Calculated properties

1. ordered PtS0.5Se1.5 (space group Pm), freestanding sheet, 1 layer: rev-vdW-DF2 E_f -0.30 eV/atom
2. HgCd4STe4 (space group Imm2): DFT (LDA) cell volume per atom 31.6 A^3/atom
3. wurtzite AlN (space group P63mc), (10-10) face, 10.8 Å film: SCAN EA 2.77 eV; vs experiment: AlN (P63mc): electron affinity = 1.9 eV
4. ordered AlSe0.25S0.75 (space group P3m1), arsenic substituting for selenium, 1 in 4: SevenNet-0 (machine-learned potential) (remark: doubtful: it includes the strain energy of another functional's geometry) substitution energy 1.83 eV
5. ordered LiI0.25Cl0.75 (space group Pm-3m): rSCAN (remark: doubtful: it includes the strain energy of another functional's geometry) energy relative to the composition-weighted average of LiCl and LiI in their Fm-3m forms 73.25 meV per atom
6. Pt2Ni3 (space group C2/m), (001) surface, 12.6 Å film: DFT-PBE ⟨dNN⟩ 2.534 Å, height difference between the highest and lowest nuclei in the film 11.40 Å, shortest nearest-neighbor distance 2.485 Å
7. wurtzite BN, (11-20) face, 8.9 Å film: DFT-HSE06 ionization potential (IP) 7.52 eV
8. gamma-Ca3P2O8: DFT-PBE calculated bandgap energy 5.38 eV
9. lithium silver aluminum nitride Li2AgAlN2 (space group Pmn21), (100) face, 9.7 Å film: PET-OMat-S (machine-learned potential) (remark: doubtful: the cells may differ in a second way, such as a distortion that only some of them made, so their differences needn't come from the stated change) surface energy 0.16 J m-2
10. HgGeSe2 (space group Pmn21), (100) surface, 5.9 Å film: DFT-PBE ionization potential (IP) 5.22 eV
11. SnHfS3 (space group Pnma), (010) surface, 3.7 Å film: HSE06@PBE ionization potential (IP) 6.64 eV
12. scandium tantalum niobium oxide Sc2TaNbO8 (space group Cm): DFT (LDA) (remark: doubtful: it includes the strain energy of another functional's geometry) E_f -3.37 eV/atom